rev-vdW-DF2 gives an ordered monolayer of the phosphonic acid C12H27O3P (R-PO(OH)2 → RPO3* + H2, R = dodecyl) on bare NiAl(110) (4.33 molecules per nm², 1 per cell) (remark: this kind of calculation missed its lab check; such tilts were far too large) a tilt of the tails from the surface normal of 40 degrees.
harmonic transition-state theory on r2SCAN+rVV10//rev-vdW-DF2 predicts that the reaction AlH(Cp)* → AlH* + (Cp)* on Al/Cu-terminated θ-CuAl2(101) (remark: the same calculation in rev-vdW-DF2 missed its lab check on barriers; DFT didn't follow the whole path) has a log10 of the forward rate constant in s⁻¹ (200 °C) of 6.1, a log10 of the forward rate constant in s⁻¹ (300 °C) of 7.1, a log10 of the forward rate constant in s⁻¹ (400 °C) of 7.8 and a log10 of the backward rate constant in s⁻¹ (300 °C, per site at unit coverages) of 7.9.
r2SCAN gives the 28 In atoms in amorphous In-Ga-Zn oxide (In:Ga:Zn = 2:1:2) (defect-free, quenched sample 7) (remark: not checked against measurements; a learned potential made the glass) a standard deviation over atoms of the initial-state In 1s shift of 0.27 eV, a lowest initial-state In 1s binding-energy shift (relative to their mean) of -0.55 eV and a highest initial-state In 1s binding-energy shift (relative to their mean) of 0.45 eV.
LAK on r2SCAN geometries gives an O atom (bonded to 3 In; 3.11 Å from the defect) at an O vacancy with one H 2.8 Å away (charge -1; as H on metal; the missing O was bonded to 4 In; the metals nearest to the vacant site are In at 1.8 Å, In at 2.1 Å, In at 2.1 Å, In at 2.6 Å and In at 3.7 Å) in amorphous-phase In2O3 (remark: such values missed their lab check; a learned potential made the glass; it may ionize in a larger cell; metals trap two of the electrons, and in HSE06 such forms are almost never as stable as charge +1) a quadrupole coupling C_Q of ¹⁷O of 5.42 MHz.
ωB97M-V//ωB97X-D3(BJ) predicts that the gas-phase conversion of SiCl(CH3)3 to SiBr(CH3)3 via protonolysis by HBr with release of HCl has a Eckart tunneling factor at the highest transition state (100 °C) of 1.1, a Eckart tunneling factor at the highest transition state (200 °C) of 1, a Eckart tunneling factor at the highest transition state (300 °C) of 1 and a Eckart tunneling factor at the highest transition state (400 °C) of 1.
r2SCAN on r2SCAN+rVV10 geometries gives the reaction Si-Si + H2 → Si-H + H-Si of one molecule with one Si-Si bond in silicon-rich hydrogenated amorphous silicon nitride (SiN:H) with 13% H (modelled as Si52N56H16) (mean over 3 typical bonds) (remark: barely checked against measurements; the glass is a bond-switching model; probably about 0.2 eV too low, to judge by coupled cluster on molecules; at some sites a higher saddle may lie on the way) a transition-state energy (relative to the free gas and the empty glass) of 2.52 eV and an activation barrier (from the molecule's lowest state beside the bond) of 1.91 eV.
r2SCAN+rVV10 + harmonic transition-state theory on rescaled r2SCAN geometries and vibrations predicts that He migration by the interstitial mechanism in CoAl (Pm-3m) (remark: not checked against measurements; run without spin, though r2SCAN would give the crystal moments; the barrier differs much at the rougher settings that chose the path; most of the impurity would be trapped at vacancies, so a measured diffusivity would be lower) has a log10 of the diffusivity in m²/s (100 °C) of -10.2, a log10 of the diffusivity in m²/s (400 °C) of -8.3, a log10 of the diffusivity in m²/s (800 °C) of -7.4, an activation energy of diffusion (Arrhenius slope at 400 °C) of 0.31 eV and a log10 of the diffusion prefactor D0 in m²/s (400 °C) of -6.0.
B2GP-PLYP-D3(BJ)//ωB97X-D3(BJ) predicts that the gas-phase dissociation PMe2(NEtMe) → PMe2 + NEtMe (remark: not checked against measurements) has a bond dissociation energy at 0 K of 2.89 eV.
RPBE at r2SCAN's lattice predicts that a nearest-neighbor Be_Al–Sc_Al pair in AlN (charge +1, C1 symmetry, atom: the defect's Be, with 3 N as neighbours) has a single-atom (Einstein) wavenumber (stiffest axis, with all other atoms held, 72-site cell, one k-point) of 609 cm-1.
r2SCAN on r2SCAN+rVV10 geometries gives a surface O atom (bonded to Si, and to Sb of the adsorbate; 0.4 Å below the adsorbate-free surface's top heavy atom) beside the adsorbed product of the step O-H* + SbI3 → O-SbI2* + HI on α-cristobalite SiO2(101) with 4.9 single silanols per nm² (coverage 0.61 per nm²) (remark: the product may have lower forms) a Bader charge of O (ground state) of -1.47 e.
HSE06 (partly with r2SCAN force constants) + T-matrix and Boltzmann transport predicts that Ge on Zr's site in monoclinic ZrO2 (P21/c) (neutral, 1e20 defects/cm³, axes a < b < c) (remark: the same calculation in r2SCAN missed its lab check; the host's anharmonic force constants fit less well than usual) has a lattice thermal conductivity at 300 K (along a) of 9.44 W/(m K), a lattice thermal conductivity at 300 K (along b) of 9.92 W/(m K) and a lattice thermal conductivity at 300 K (perpendicular to a and b) of 8.24 W/(m K).
r2SCAN ΔSCF on HSE06 geometries predicts that a Si atom (bonded to 3 O at 1.59 Å and 1 Cl at 2.12 Å; bonded to the added Cl; 1.8 Å into the amorphous SiO2 from the interface) at an O vacancy with added Cl (charge +1; 0.4 Å into the amorphous SiO2 from the interface) in a stack of simulation model 2 of a non-crystalline SiO2 layer over non-crystalline InGaZnO4 (remark: atoms' shifts narrowly missed their lab check; one small model of the interface; includes a wider rearrangement of the stack; the frozen core made Si's shifts 12% too large in test molecules) has a core-level Si 2p binding-energy shift (relative to the same atom without the defect) of 0.80 eV.
r2SCAN predicts that the bound I–vacancy pair, with the vacancy on the Al site, in AlRh (Pm-3m) (iodine with 8 Rh and 6 Al in its coordination shell) has a Bader charge of I of 0.02 e and a Bader volume of I of 17.9 Å³.
r2SCAN+rVV10 gives Sr5Hf4O13 in the Ruddlesden-Popper structure (Cmc21 symmetry, no applied stress, a ≤ b in the frame of the ideal RP cell) (remark: this method missed its lab check) a soft-mode frequency along a of 131 cm-1, a soft-mode frequency along b of 131 cm-1, a soft-mode frequency along c of 145 cm-1, a soft-mode share of the ionic permittivity along a of 0.13, a soft-mode share of the ionic permittivity along b of 0.13 and a soft-mode share of the ionic permittivity along c of 0.13.
HSE06-D3//r2SCAN+rVV10 predicts that hexafluoroacetylacetone (enol) adsorbed on fluorinated bixbyite Y2O3(111), with 3.1 bridging F per nm² (coverage 0.52 per nm², reacted: split into C5HO2F6 (on Y) and H (on O), 1 O-H bond opened) (remark: not checked against measurements; other products may be lower) has a reactive adsorption energy from the gas (negative if exothermic) of -2.98 eV.
PBE0-D3(BJ)/SMD//B3LYP-D4 with 12 explicit outer waters predicts that the reaction [Pd(C3H2O4)(H2O)2] + C3H2O4²⁻ ⇌ [Pd(C3H2O4)2]²⁻ + 2 H2O in aqueous solution (ligand, in any protonation state: malonate) (remark: the same calculation in ωB97M-V/SMD missed its lab check; the method's mean absolute error on like measurements is 3.3 log units) has a log10 of the binding constant at 25 °C of 5.8.
ωB97M-V/SMD//B3LYP-D4 predicts that the intermediate in the aqueous cleavage of the Si-O bond of SiF-O at a bridgehead of the cage Si(OSiH2O)3SiH (a cluster model of SiO2) by F⁻ (3 further explicit waters, etchant at 1 mol/L, associative path; at this point: adduct) has a Si-O Wiberg bond order (bond to the leaving group) of 0.53, an intrinsic atomic orbital charge on the central Si of 1.94 e and an intrinsic atomic orbital charge on the leaving O of -1.01 e.
PBE0-D3(BJ)//ωB97X-D3(BJ) gives the gas-phase protonolysis of (EtCp)Rh(CO)2 by CH3CH2OH, giving Rh(CH3CH2O)(CO)2 and EtCpH (EtCpH: 1-ethylcyclopentadiene) (remark: the same calculation in ωB97M-V missed its lab check on transition metals' reaction enthalpies) a reaction enthalpy at 298 K of 150.2 kJ/mol.
HSE06 predicts that interstitial B in BN (F-43m) (net spin 0 μB at charge +3 and 1 μB at charge +2) (remark: one charge is never the lowest (negative U); such values missed their lab check) has a relaxation energy (charge +3, from the geometry of charge +2) of 2.19 eV.
r2SCAN+rVV10 predicts that the band of the Al-O stretch of OH bonded to two Al (mixed with the bend of OH bonded to two Al; 2 modes per cell) at the reacting site before the step O-H* + O-Hf(OH)3* → (O)2Hf(OH)2* + H2O (earlier: HfCl4 binds at O-H and loses Cl as HCl, then H2O replaces the grafted group's Cl with OH, releasing HCl (three times)) on hydroxylated α-Al2O3(0001) slab bearing 15.3 bridging OH per square nanometer of surface (in-plane cell area of 1.4 nm²) (remark: such values missed their lab check in r2SCAN+rVV10; less sure, as it couples to atoms that were held) has a harmonic wavenumber (intensity-weighted mean) of 701 cm-1 and a harmonic wavenumber with D in place of H of 672 cm-1.
r2SCAN ΔSCF on r2SCAN+rVV10 geometries gives a C atom (in C2H6Ga; bonded to 3 H and Ga; one of 2 alike) of the adsorbed product of the step O-H* + GaMe3 → O-GaMe2* + CH4 on hydroxylated rutile SnO2(110) with 4.7 terminal and 4.7 bridging OH per nm² (at a coverage of 0.78/nm²) (remark: not checked against measurements; the product may have lower forms) a core-level C 1s binding-energy shift (relative to C bonded to 3 H and Ga in gaseous GaMe3) of -0.95 eV, an initial-state part of the C 1s shift (relative to C bonded to 3 H and Ga in gaseous GaMe3) of 0.11 eV and a final-state (screening) part of the C 1s shift (relative to C bonded to 3 H and Ga in gaseous GaMe3) of -1.06 eV.
HSE06 on r2SCAN geometries predicts that an In atom (bonded to 5 O; 3.97 Å from the defect) at an O vacancy (charge 0; the missing O was bonded to 1 In and 2 Ga; nearest metals Ga at 1.5 Å, In at 1.5 Å, Ga at 2.5 Å, Ga at 3.3 Å and In at 3.4 Å) in In-Ga-O in the amorphous phase (In:Ga at. ratio 1:2) (remark: such values missed their lab check, which had only other elements; a learned potential made the glass) has a quadrupole coupling C_Q of ¹¹⁵In of -95 MHz.
optB86b-vdW on r2SCAN geometries gives vacancy-mediated sodium diffusion in HfB2 (P6/mmm) (substituting for Hf, as a complex with a vacant Hf site) (remark: the same calculation in r2SCAN missed its lab check; may not be converged with the cell's size) an activation energy of diffusion at a fixed vacancy concentration of 5.90 eV.
optB86b-vdW on r2SCAN geometries predicts that Cd in solid solution in NiSi (Pnma) (element-rich limits at μ_i = μ_i(pure element) or where a vacancy formation energy reaches zero, other compounds neglected) (remark: not checked against measurements) has an equilibrium activation energy of diffusion as an interstitial, from its most stable site (Ni-rich) of 5.02 eV and an equilibrium activation energy of diffusion as an interstitial, from its most stable site (Si-rich) of 4.04 eV.
optB88-vdW on rev-vdW-DF2 geometries gives an ordered monolayer of the alkyne C12H5F17 (R-C≡CH → RCC* + ½ H2, R = 1H,1H,2H,2H-perfluorodecyl) on bare Ag(111) (3.47 molecules per nm², 1 per cell) (remark: not checked against measurements; noisy by about 0.05 eV) a work function of the uncoated surface of 4.77 eV.
HSE06 on r2SCAN geometries predicts that an O atom (bonded to 1 In and 2 Zn at 1.85 to 2.06 Å) in amorphous In-Zn oxide (In:Zn = 1:3) (defect-free, quenched sample 6) (remark: such values missed their lab check; a learned potential made the glass) has a quadrupole coupling C_Q of ¹⁷O of 5.03 MHz.
r2SCAN+rVV10 predicts that HfO2 in the antipolar Pbca structure with a cation-site Ti doping level of 12.5% (epitaxially strained to the (001) plane of the polar phase at -2% biaxial strain, in its own lowest-energy orientation, single Hf28Ti4O64 SQS) has a volume per cation site of 32.33 Å³ and a mean in-plane stress (positive if tensile) of 0.9 GPa.
HSE06 + one-dimensional multiphonon theory gives a nearest-neighbor Mg_Si–H_i pair in β-Si3N4 (total magnetic moment 1 μB for q = 0 and 0 μB for q = -1, metastable configuration at q = 0) (remark: from an extrapolated curve; near or past the s-wave limit, so it only shows fast capture; such values missed their lab check badly, and real capture can be far faster) a direct multiphonon capture cross-section at 300 K (hole capture at charge -1) of 3.2e-12 cm², a direct multiphonon capture cross-section at 150 K (hole capture at charge -1) of 6.6e-12 cm², a direct multiphonon capture cross-section at 450 K (hole capture at charge -1) of 2e-12 cm², a direct multiphonon capture coefficient at 300 K (hole capture at charge -1) of 3.7e-05 cm³/s and an activation energy of the capture cross-section near 300 K (hole capture at charge -1) of -0.03 eV.
rev-vdW-DF2 gives Hf(HN(CH3)2)(N(CH3)2)3N adsorbed on Hf/N-terminated HfN(100) a net Bader charge on the adsorbate of -1.44 e, a work function change on adsorption (one adsorbate per 1.54 nm²) of -0.65 eV and a highest harmonic wavenumber of the adsorbate of 3331 cm-1.
r2SCAN+rVV10 with HSE06 band edges gives Pt on Mg's site in Mg3CdTe4 (P-43m) (an ordered alloy) a zero phonon line (hole capture at charge -1) of 1.67 eV, a relaxation energy (hole capture at charge -1) of 0.28 eV, a mean phonon energy (hole capture at charge -1) of 17 meV, a lower bound on the Huang Rhys factor (hole capture at charge -1) of 16.4, a classical barrier to nonradiative capture (hole capture at charge -1) of 1.72 eV and an emission width at 300 K (hole capture at charge -1) of 0.29 eV.
r2SCAN predicts that a nearest-neighbor Al_Hf–Si_Hf pair in ferroelectric orthorhombic HfO2 (most favourable atomic arrangement for each defect charge) (remark: not checked against measurements) has a lowest principal value of the elastic dipole (positive if it expands the crystal) (charge -3, Fermi level at the valence band top) of 2.5 eV, a middle principal value of the elastic dipole (positive if it expands the crystal) (charge -3, Fermi level at the valence band top) of 14.0 eV and a highest principal value of the elastic dipole (positive if it expands the crystal) (charge -3, Fermi level at the valence band top) of 24.1 eV.
r2SCAN+rVV10 predicts that the etch step (*P)2(*PH)InBr → the surface without it + InBr(g) (InBr leaving; once the site has reacted with 1 HBr) on bare InP(110) (1.47 nm² cell) has a zero-point correction to the reaction energy (to the separated products) of -0.05 eV.